Calculated properties

Crystal, Symmetry, Case, Theory, Maximum spin magnetic moment on a single atom [Bohr magnetons]
HfO₄Si, I4₁/amd, "neutral missing Hf atom, 36-atom cell", PBE, 0.410